{"formula": "baddeleyite-type HfO₂", "case": "C_O–Zr_Hf center, charge +1, spin 1/2, on the O site with 3 Hf at a mean 2.08 Å, about C1 symmetry, nucleus: O with 2 Hf at 2.04 to 2.13 Å and 1 Zr at 2.10 Å, 2.74 Å from the atom with the most spin", "xc": "HSE06", "isotropic part of the ¹⁷O hyperfine tensor [MHz]": -6.63, "axial component of the ¹⁷O hyperfine tensor, (A∥ − A_iso)/2 [MHz]": -4.01, "electric quadrupole interaction constant eQV_zz/h of O-17 [MHz]": 0.64, "asymmetry of the EFG tensor": 0.76, "N↑ − N↓ in the atom's Voronoi cell [electrons]": 0.030, "PAW-sphere s spin population of the atom [electrons]": 0.001}
{"formula": "alpha-Al₂O₃", "case": "point defect Au_Al, charge +1, spin 1/2, about C1 symmetry, nucleus: O with 3 Al at 1.90 to 2.08 Å and 1 Au at 2.01 Å, 2.01 Å from the atom with the most spin", "xc": "PBEsol on HSE06 geometries", "isotropic part of the ¹⁷O hyperfine tensor [MHz]": -13.6, "axial component of the ¹⁷O hyperfine tensor, (A∥ − A_iso)/2 [MHz]": -5.83, "electric quadrupole interaction constant eQV_zz/h of O-17 [MHz]": -6.40, "N↑ − N↓ in the atom's Voronoi cell [electrons]": 0.031}
{"formula": "quartz (SiO₂)", "sg": "P3₂21", "case": "Sn_Si–Liᵢ center, charge 0, spin 1/2, about C1 symmetry, nucleus: O with 1 Si at 1.60 Å, 1 Li at 1.86 Å and 1 Sn at 2.07 Å, 2.07 Å from the atom with the most spin", "xc": "HSE06", "isotropic part of the ¹⁷O hyperfine tensor [MHz]": -10.9, "axial component of the ¹⁷O hyperfine tensor, (A∥ − A_iso)/2 [MHz]": -1.35, "electric quadrupole interaction constant eQV_zz/h of O-17 [MHz]": -4.71, "asymmetry of the EFG tensor": 0.33, "N↑ − N↓ in the atom's Voronoi cell [electrons]": 0.006, "PAW-sphere s spin population of the atom [electrons]": 0.001}
{"formula": "monoclinic ZrO₂", "case": "F_O–Ti_Zr center, charge -1, spin 1, on the O site with 3 Zr at a mean 2.09 Å, about C1 symmetry, nucleus: O with 3 Zr at 2.12 to 2.20 Å and 1 Ti at 2.24 Å, 2.24 Å from the atom with the most spin", "xc": "r²SCAN on HSE06 geometries", "remark": "in a test radical the isotropic part was over 25% off the all-electron value", "isotropic part of the ¹⁷O hyperfine tensor [MHz]": 0.44, "axial component of the ¹⁷O hyperfine tensor, (A∥ − A_iso)/2 [MHz]": -0.93}